Computed values

r²SCAN+D3(BJ) predicts that W2HfMoS4Se4 (Pm) has an average nearest-neighbor distance around Mo (CN = 6) of 2.508 Å and an average nearest-neighbor distance around Hf (CN = 6) of 2.556 Å. r²SCAN+D3(BJ) predicts that ordered TiMo0.5W0.5S4 (Pm, no. 6) has an average nearest-neighbor distance around Mo (CN = 6) of 2.421 Å and an average nearest-neighbor distance around W (CN = 6) of 2.415 Å. rev-vdW-DF2 gives ordered MoSnS2.5Se1.5 (Cm, no. 8) an average nearest-neighbor distance around Mo (CN = 6) of 2.480 Å.